A15 Cr₃Rh (+1% (001) biaxial strain) was studied in SevenNet-l3i5 (machine-learned potential), where its mean atomic volume equals 12.6 Å³/atom.